DFT results

crystal; method; remark; result
MgI2(01-11) [P-3m1] with a ScGe2(021) [Cmcm] overlayer; r²SCAN+rVV10; this method failed a lab check: work of separation; interfacial work of separation 0.44 J/m^2
HfZrO4(110) [P-1] [baddeleyite (110)] with a MgF2(101) [P4_2/mnm] overlayer; r²SCAN+rVV10; -; "interfacial work of separation 1.27 J/m^2; shortest interfacial contact distance 1.94 Å; interface dipole potential 0.96 eV"
P21/m MoTe2(001) on P4/mmm TiAlN2(001) [rock salt (100)]; r²SCAN+rVV10; -; "interfacial work of separation 1.08 J/m^2; shortest interfacial contact distance 2.78 Å; contact potential difference Φ(MoTe2) − Φ(TiAlN2) 3.03 eV"
P42/n Zr3Si(110) on F-43m GaN(110); r²SCAN+rVV10; this method failed a lab check: work of separation; interfacial work of separation 3.24 J/m^2
K(110) on a TiC(001) substrate; r²SCAN+rVV10; -; "interfacial work of separation 0.85 J/m^2; adhesion work (no more than twice the surface energy of the metal) 0.26 J/m^2; equilibrium wetting angle θeq 0 °; vertical distance across the interface 2.81 Å"
Ag2BaGeS4(100) [I-42m] with an AlAs(111)A [F-43m] overlayer; r²SCAN+rVV10; -; "interfacial work of separation 0.88 J/m^2; shortest interfacial contact distance 2.29 Å; interface dipole potential 0.39 eV"
MgCl2(0001) [P-3m1] with a CuGaS2(101) [I-42d] overlayer; r²SCAN+rVV10; -; "interfacial work of separation 0.17 J/m^2; shortest interfacial contact distance 3.41 Å; interface dipole potential 0.11 eV"
AlP(110) [F-43m] with an InPO4(112) [Cmcm] overlayer; r²SCAN+rVV10; -; "interfacial work of separation 1.17 J/m^2; shortest interfacial contact distance 1.71 Å; interface dipole potential 0.42 eV"
MoS2(0001) [R3m] with a CaAgP(10-10) [P-62m] overlayer; r²SCAN+rVV10; -; "interfacial work of separation 0.71 J/m^2; shortest interfacial contact distance 2.84 Å; interface dipole potential -1.37 eV"
Lu2O3(110) [Ia-3] with an AlInAs2(112) [P-4m2] [zincblende (110)] overlayer; r²SCAN+rVV10; -; "interfacial work of separation 0.82 J/m^2; shortest interfacial contact distance 1.75 Å; interface dipole potential 1.55 eV"
MgPdF6(0001) [R-3] with a Tl2O(0001) [R-3m] overlayer; r²SCAN+rVV10; -; "interfacial work of separation 1.32 J/m^2; shortest interfacial contact distance 2.13 Å; interface dipole potential -4.12 eV"
As(0001) [R-3m] with a WC(11-20) [P-6m2] overlayer; r²SCAN+rVV10; -; "interfacial work of separation 2.05 J/m^2; shortest interfacial contact distance 1.92 Å; contact potential difference Φ(WC) − Φ(As) 0.31 eV"
ZnS(0001)A [P6_3mc] [4H polytype] with a ZrTe(11-20) [P-6m2] overlayer; r²SCAN+rVV10; this method failed a lab check: work of separation; interfacial work of separation 1.38 J/m^2
P63/mmc V2AlC(0001) on Pm-3m BaZrO3(100); r²SCAN+rVV10; this method failed a lab check: work of separation; interfacial work of separation 1.84 J/m^2
RhTe(10-10) [P6_3/mmc] with a Ti5Al2C3(0001) [R-3m] overlayer; r²SCAN+rVV10; -; "interfacial work of separation 3.56 J/m^2; shortest interfacial contact distance 2.49 Å; contact potential difference Φ(Ti5Al2C3) − Φ(RhTe) -0.03 eV"
Co(0001) on VN(110) (rock salt structure); r²SCAN+rVV10; -; "interfacial work of separation 3.34 J/m^2; adhesion work (no more than twice the surface energy of the metal) 3.34 J/m^2; equilibrium wetting angle θeq 72 °; vertical distance across the interface 1.79 Å"
MnTe(0001) [P6_3/mmc] with a Nb(111) [Im-3m] overlayer; r²SCAN+rVV10; this method failed a lab check: work of separation; interfacial work of separation 2.44 J/m^2
P(010) [Cmce] with a FeAs2(010) [Pnnm] overlayer; r²SCAN+rVV10; -; "interfacial work of separation 0.17 J/m^2; shortest interfacial contact distance 2.35 Å; interface dipole potential 0.25 eV"
In(101) on LaScO3(100) (orthorhombic perovskite structure); r²SCAN+rVV10; this method failed a lab check: a work of adhesion's change between two substrates; "interfacial work of separation 0.83 J/m^2; adhesion work (no more than twice the surface energy of the metal) 0.83 J/m^2; equilibrium wetting angle θeq 52 °"
Os(0001) on an AlN(10−10) substrate; r²SCAN+rVV10; this method failed its lab check; "interfacial work of separation 2.83 J/m^2; adhesion work (no more than twice the surface energy of the metal) 2.83 J/m^2; equilibrium wetting angle θeq 103 °"
Pd13Te3(111) [Fd-3m] with a Nb(111) [Im-3m] overlayer; r²SCAN+rVV10; -; "interfacial work of separation 5.26 J/m^2; shortest interfacial contact distance 2.67 Å; contact potential difference Φ(Nb) − Φ(Pd13Te3) -1.00 eV"
GaSb(110) [F-43m] with a CuInO2(01-12) [R-3m] overlayer; r²SCAN+rVV10; -; "interfacial work of separation 1.05 J/m^2; shortest interfacial contact distance 1.97 Å; interface dipole potential -0.35 eV"
Cs2PtC2(10-10) [P-3m1] with a Sn(100) [I4_1/amd] overlayer; r²SCAN+rVV10; this method failed a lab check: work of separation; interfacial work of separation 0.37 J/m^2
AlSb(111)B [F-43m] with a Cu3Al(100) [Pmmn] overlayer; r²SCAN+rVV10; this method failed a lab check: work of separation; interfacial work of separation 1.51 J/m^2
PdSb2(111) [Pa-3] with a LaRu2(111) [Fd-3m] overlayer; r²SCAN+rVV10; -; "interfacial work of separation 2.74 J/m^2; shortest interfacial contact distance 2.57 Å; contact potential difference Φ(LaRu2) − Φ(PdSb2) -1.87 eV"
Sb(0001) on a MgTiO3(10−14) substrate; r²SCAN+rVV10; this method failed a lab check: a work of adhesion's change between two substrates; "interfacial work of separation 0.38 J/m^2; adhesion work (no more than twice the surface energy of the metal) 0.38 J/m^2"
SrMg2Sb2(10-11) [P-3m1] with a Nb5Se4(110) [I4/m] overlayer; r²SCAN+rVV10; this method failed a lab check: work of separation; interfacial work of separation 0.66 J/m^2
Al(111) on a Pd2Si(10−11) substrate; r²SCAN+rVV10; this method failed its lab check; "interfacial work of separation 2.66 J/m^2; adhesion work (no more than twice the surface energy of the metal) 2.06 J/m^2; equilibrium wetting angle θeq 0 °"
TiO2(110) [P4_2/mnm] with a HfS3(001) [P2_1/m] overlayer; r²SCAN+rVV10; -; "interfacial work of separation 0.26 J/m^2; shortest interfacial contact distance 2.89 Å; interface dipole potential 0.04 eV"
Pt(111) on a MgTiO3(0001) substrate; r²SCAN+rVV10; this method failed a lab check: a work of adhesion's change between two substrates; "interfacial work of separation 0.92 J/m^2; adhesion work (no more than twice the surface energy of the metal) 0.92 J/m^2; equilibrium wetting angle θeq 124 °"
Cr(110) on a MoB(112) substrate; r²SCAN+rVV10; this method failed its lab check; "interfacial work of separation 4.43 J/m^2; adhesion work (no more than twice the surface energy of the metal) 4.43 J/m^2; equilibrium wetting angle θeq 66 °"
Y(0001) on a PtSi(011) substrate; r²SCAN+rVV10; this method failed its lab check; "interfacial work of separation 3.54 J/m^2; adhesion work (no more than twice the surface energy of the metal) 2.42 J/m^2; equilibrium wetting angle θeq 0 °"